Calculated properties

2H-WS2 in P6_3/mmc, carbon-nitrogen pair (C(S)–N(S)), 2H stacking, experimental cell dimensions, defect charge -1, trigonal C3v configuration by GGA-PBEsol -> C-N bond distance at the defect site 1.633 Å